DFT results

| Formula | System | Theory | Remark | C-13 A_iso for the atom with the most unpaired spin in the -3 charge state [MHz] |
|---|---|---|---|---|
| C on Si's site near the interface of nitrided SiO2 on the polar faces of 4H-SiC | 1.1 Å into the 4H-SiC from interface 2, the C face, (000-1), of 4H-SiC against nitrided SiO2, at a site bonded to 2 C + 2 N | HSE06 | one site in one model; this method missed its lab check | 117.2 |